1. interface of BaTiO₃ with LaScO₃, (001) orientation, at the in-plane lattice constant of KNbO₃: a dielectric-dependent hybrid+SOC hole barrier from the first layer into the second 0.209 eV, calculated first layer's gap 3.18 eV, calculated second layer's gap 6.20 eV
2. interface of Zn₀.₆₂₅Cd₀.₃₇₅S₀.₅₆₂₅Se₀.₄₃₇₅ with In₀.₁₈₇₅Al₀.₄₃₇₅Ga₀.₃₇₅As₀.₆₈₇₅P₀.₃₁₂₅, (110) orientation, at the in-plane lattice constant of GaAs: HSE06+SOC hole barrier from the first layer into the second -0.961 eV, calculated first layer's gap 2.27 eV, calculated second layer's gap 1.95 eV
3. interface of β-AlIn₀.₂₅Ga₀.₇₅O₃ with β-Ga₂O₃, (010) orientation, at the in-plane lattice constant of β-AlIn₀.₂₅Ga₀.₇₅O₃: a dielectric-dependent hybrid+SOC (remark: this method failed a lab check: barrier for holes) hole barrier from the first layer into the second -0.0606 eV
4. SrZrO3/LaInO3 on LaScO3(001): a dielectric-dependent hybrid+SOC hole barrier from the first layer into the second -0.723 eV, calculated first layer's gap 5.90 eV, calculated second layer's gap 4.88 eV
5. interface of GaAs with ZnMgSe (Zn fraction 0.5625), (110) orientation, at the in-plane lattice constant of Ge: HSE06+SOC hole barrier from the first layer into the second 1.29 eV, calculated first layer's gap 1.31 eV, calculated second layer's gap 2.77 eV
6. interface of ZnS₀.₃₁₂₅Se₀.₁₈₇₅Te₀.₅ with GaAs, (110) orientation, at the in-plane lattice constant of In₀.₃₁₂₅Ga₀.₆₈₇₅As: HSE06+SOC hole barrier from the first layer into the second -0.551 eV, calculated first layer's gap 2.06 eV, calculated second layer's gap 0.852 eV
7. InAs/In0.75Al0.25As0.875Sb0.125 on InAs(001): HSE06+SOC hole barrier from the first layer into the second -0.0488 eV, calculated first layer's gap 0.300 eV, calculated second layer's gap 0.552 eV
8. interface of GaAsSb (Sb fraction 0.6875) with CdSSe (Se fraction 0.1875), (110) orientation, at the in-plane lattice constant of InP₀.₇₅Sb₀.₂₅: HSE06+SOC hole barrier from the first layer into the second 1.74 eV, calculated first layer's gap 0.374 eV, calculated second layer's gap 1.74 eV
9. interface of β-AlGaO₃ with β-Ga₂O₃, (2̄01) orientation, at the in-plane lattice constant of β-AlGaO₃: a dielectric-dependent hybrid+SOC (remark: this method failed a lab check: barrier for holes) hole barrier from the first layer into the second -0.221 eV
10. interface of SrSnO₃ with BiGaO₃, (001) orientation, at the in-plane lattice constant of KSbO₃: a dielectric-dependent hybrid+SOC hole barrier from the first layer into the second -1.68 eV, calculated first layer's gap 4.49 eV, calculated second layer's gap 3.01 eV
11. interface of LaAlO₃ with LaAl₀.₇₅Y₀.₂₅O₃, (001) orientation, at the in-plane lattice constant of LaAlO₃: a dielectric-dependent hybrid+SOC hole barrier from the first layer into the second -0.242 eV, calculated first layer's gap 5.68 eV, calculated second layer's gap 5.79 eV
12. interface of KTa₀.₅Sb₀.₅O₃ with Sr₀.₅Pb₀.₅TiO₃, (001) orientation, at the in-plane lattice constant of Sr₀.₅Pb₀.₅TiO₃: a dielectric-dependent hybrid+SOC hole barrier from the first layer into the second -1.64 eV, calculated first layer's gap 5.40 eV, calculated second layer's gap 2.64 eV
13. PbSnO3/LaLuO3 on SrZr0.25Sn0.75O3(001): a dielectric-dependent hybrid+SOC hole barrier from the first layer into the second 0.174 eV, calculated first layer's gap 3.00 eV, calculated second layer's gap 6.57 eV
14. interface of AlGaN (Al fraction 0.6875) with GaN, (101̄0) orientation, at the in-plane lattice constant of GaN: HSE06+SOC (remark: this method failed a lab check: barrier for holes) hole barrier from the first layer into the second -0.360 eV
15. interface of SrSnO₃ with Sr₀.₅Pb₀.₅SnO₃, (001) orientation, at the in-plane lattice constant of SrSnO₃: a dielectric-dependent hybrid+SOC hole barrier from the first layer into the second -1.07 eV, calculated first layer's gap 4.28 eV, calculated second layer's gap 3.32 eV
16. In0.625Al0.375As/Hg0.3125Cd0.6875S on InP(110): HSE06+SOC hole barrier from the first layer into the second 0.925 eV, calculated first layer's gap 1.16 eV, calculated second layer's gap 1.47 eV
17. interface of AlGaN (Al fraction 0.1875) with InGaN (In fraction 0.125), (0001) orientation, at the in-plane lattice constant of GaN: HSE06+SOC (remark: this method failed a lab check: barrier for holes) hole barrier from the first layer into the second -0.279 eV
18. β-Al0.25Ga1.75O3/β-Al0.75Ga1.25O3 on β-Ga2O3(010): a dielectric-dependent hybrid+SOC (remark: this method failed a lab check: barrier for holes) hole barrier from the first layer into the second 0.0185 eV
19. interface of SrHfO₃ with YInO₃, (001) orientation, at the in-plane lattice constant of YInO₃: a dielectric-dependent hybrid+SOC hole barrier from the first layer into the second -0.656 eV, calculated first layer's gap 6.31 eV, calculated second layer's gap 4.80 eV
20. interface of BaZr₀.₅Ti₀.₅O₃ with BaZrO₃, (001) orientation, at the in-plane lattice constant of La₀.₅Bi₀.₅LuO₃: a dielectric-dependent hybrid+SOC hole barrier from the first layer into the second 0.395 eV, calculated first layer's gap 3.96 eV, calculated second layer's gap 5.23 eV
21. interface of β-(Al₀.₁₂₅Ga₀.₈₇₅)₂O₃ with β-Ga₂O₃, (2̄01) orientation, at the in-plane lattice constant of β-Al₀.₅In₀.₂₅Ga₁.₂₅O₃: a dielectric-dependent hybrid+SOC (remark: this method failed a lab check: barrier for holes) hole barrier from the first layer into the second 0.00585 eV
22. interface of β-(Al₀.₂₅Ga₀.₇₅)₂O₃ with β-AlGaO₃, (2̄01) orientation, at the in-plane lattice constant of β-Al₁.₂₅Ga₀.₇₅O₃: a dielectric-dependent hybrid+SOC (remark: this method failed a lab check: barrier for holes) hole barrier from the first layer into the second 0.161 eV
23. interface of SrSn₀.₂₅Ti₀.₇₅O₃ with SrTiO₃, (001) orientation, at the in-plane lattice constant of SrTiO₃: a dielectric-dependent hybrid+SOC hole barrier from the first layer into the second -0.297 eV, calculated first layer's gap 3.81 eV, calculated second layer's gap 3.45 eV
24. interface of AgNbO₃ with PbSnO₃, (001) orientation, at the in-plane lattice constant of KTa₀.₅Nb₀.₅O₃: a dielectric-dependent hybrid+SOC hole barrier from the first layer into the second 0.321 eV, calculated first layer's gap 2.24 eV, calculated second layer's gap 3.18 eV